Computed values

Task: estimate the HSE06 on r²SCAN geometries result for an O atom (bonded to 1 Ga and 2 Zn; 3.61 Å from the defect) at an O vacancy (charge 0; the missing O was bonded to 3 In and 1 Zn; nearest metals In at 1.4 Å, In at 2.0 Å, In at 2.7 Å, Zn at 2.7 Å and Ga at 3.1 Å) in amorphous InGaZnO4 (cooled at 3 K/ps) (remark: such values missed their lab check; a learned potential made the glass; it may ionize in a larger cell).
Answer: NQCC C_Q for ¹⁷O 4.99 MHz

Task: estimate the r²SCAN with semicore states result for an O atom (bonded to 4 In at 2.09 to 2.39 Å) in amorphous multicomponent oxide with In, Ga and Zn cations in a mole ratio of 2:2:1 (defect-free, melt-quenched sample 7) (remark: such values missed their lab check; a learned potential made the glass).
Answer: NQCC C_Q for ¹⁷O -1.06 MHz

Task: estimate the r²SCAN result for an O atom (bonded to 3 Ga; 2.54 Å from the defect) at interstitial H (charge +1; as a hydroxyl; nearest metals Ga at 2.4 Å, Zn at 2.5 Å, Zn at 2.5 Å, Ga at 2.7 Å and Ga at 2.8 Å) in Ga-Zn-O in the amorphous phase (Ga:Zn at. ratio 2:1) (remark: such values missed their lab check; a learned potential made the glass).
Answer: NQCC C_Q for ¹⁷O 5.95 MHz and ηQ 0.20

Q: What does r²SCAN give for an O atom (bonded to 3 In and 1 Zn; 3.15 Å from the defect) at an O vacancy holding one H (charge +1; as H on metal; the missing O was bonded to 1 In and 3 Zn; nearest metals Zn at 1.7 Å, In at 2.2 Å, Zn at 2.4 Å, Zn at 2.5 Å and In at 3.3 Å) in amorphous In-Zn oxide (In:Zn = 1:1) (remark: such values missed their lab check; a learned potential made the glass)?
A: The NQCC C_Q for ¹⁷O is 1.05 MHz and the ηQ is 0.42.

Task: estimate the LAK on r²SCAN geometries result for an O atom (bonded to 4 In; 2.52 Å from the defect) at interstitial H (charge -1; as H on metal; nearest metals In at 1.9 Å, In at 1.9 Å, Ga at 2.8 Å, Ga at 2.9 Å and In at 3.2 Å) in amorphous multicomponent oxide with In, Ga and Zn cations in a mole ratio of 4:2:3 (remark: such values missed their lab check; a learned potential made the glass; usually not the lowest form at this charge).
Answer: NQCC C_Q for ¹⁷O -1.76 MHz

Task: estimate the HSE06 on r²SCAN geometries result for an O atom (bonded to 4 In; 2.96 Å from the defect) at interstitial H (charge -1; as H on metal; nearest metals In at 1.8 Å, In at 2.6 Å, In at 2.7 Å, In at 3.0 Å and In at 3.1 Å) in In-Zn-O in the amorphous phase (In:Zn at. ratio 5:1) (remark: such values missed their lab check; a learned potential made the glass; usually not the lowest form at this charge).
Answer: NQCC C_Q for ¹⁷O -2.00 MHz

Task: estimate the LAK on r²SCAN geometries result for an O atom (bonded to 4 Ga; to 3 Ga without the defect; 2.91 Å from the defect) at an O vacancy holding one H (charge -1; as H on metal; the missing O was bonded to 3 Ga; nearest metals Ga at 1.5 Å, Ga at 1.7 Å, Ga at 1.9 Å, Ga at 3.3 Å and Ga at 3.5 Å) in Ga-Zn-O in the amorphous phase (Ga:Zn at. ratio 5:1) (remark: such values missed their lab check; a learned potential made the glass; metals trap two of the electrons, and in HSE06 such forms are almost never as stable as charge +1).
Answer: NQCC C_Q for ¹⁷O 3.09 MHz

Task: estimate the HSE06 on r²SCAN geometries result for an O atom (bonded to 2 In and 1 Zn; to 2 In and 2 Zn without the defect; 3.82 Å from the defect) at interstitial H (charge +1; as a hydroxyl; nearest metals In at 2.5 Å, In at 2.7 Å, In at 2.7 Å, Zn at 2.8 Å and Zn at 3.0 Å) in amorphous multicomponent oxide with In, Ga and Zn cations in a mole ratio of 5:1:6 (remark: such values missed their lab check; a learned potential made the glass).
Answer: NQCC C_Q for ¹⁷O 2.89 MHz

Q: What does r²SCAN give for an O atom (bonded to 1 In and 3 Zn; 3.32 Å from the defect) at interstitial H (charge -1; as a hydroxyl; nearest metals Zn at 2.2 Å, Zn at 2.7 Å, In at 2.7 Å, Zn at 2.7 Å and Zn at 2.8 Å) in amorphous multicomponent oxide with In, Ga and Zn cations in a mole ratio of 1:1:4 (remark: such values missed their lab check; a learned potential made the glass; it may ionize in a larger cell; metals trap two of the electrons, and in HSE06 such forms are almost never as stable as charge +1)?
A: The NQCC C_Q for ¹⁷O is 2.93 MHz and the ηQ is 0.51.

Task: estimate the HSE06 on r²SCAN geometries result for an O atom (bonded to 3 In and 1 Zn; 3.52 Å from the defect) at interstitial H (charge -1; as H on metal; nearest metals In at 1.8 Å, Zn at 1.8 Å, In at 3.0 Å, Zn at 3.1 Å and Zn at 3.2 Å) in amorphous multicomponent oxide with In, Ga and Zn cations in a mole ratio of 2:1:2 (remark: such values missed their lab check; a learned potential made the glass; usually not the lowest form at this charge).
Answer: NQCC C_Q for ¹⁷O 3.95 MHz

Task: estimate the HSE06 on r²SCAN geometries result for an O atom (bonded to 1 Ga and 3 Zn; to 1 Ga and 2 Zn without the defect; 3.31 Å from the defect) at an O vacancy (charge 0; the missing O was bonded to 1 Ga and 3 Zn; nearest metals Zn at 1.5 Å, Zn at 1.6 Å, Zn at 1.9 Å, Ga at 2.6 Å and Zn at 3.1 Å) in amorphous multicomponent oxide with In, Ga and Zn cations in a mole ratio of 1:3:6 (remark: such values missed their lab check; a learned potential made the glass; includes a lasting rearrangement of the glass).
Answer: NQCC C_Q for ¹⁷O 4.55 MHz

Q: What does LAK on r²SCAN geometries give for an O atom (bonded to 5 Zn; 3.61 Å from the defect) at interstitial H (charge -1; as a hydroxyl; nearest metals In at 2.3 Å, Zn at 2.4 Å, Zn at 2.5 Å, Zn at 2.5 Å and Zn at 2.6 Å) in In-Zn-O in the amorphous phase (In:Zn at. ratio 1:5) (remark: such values missed their lab check; a learned potential made the glass; metals trap two of the electrons, and in HSE06 such forms are almost never as stable as charge +1; the sign means little, as η is near 1)?
A: The NQCC C_Q for ¹⁷O is -0.97 MHz.